Crystal, Symmetry, Case, Functional, Calculated band gap [eV]
InCu7O4, C2/m, +2.4% biaxial strain in the (001) plane, optB86b-vdW, 0.68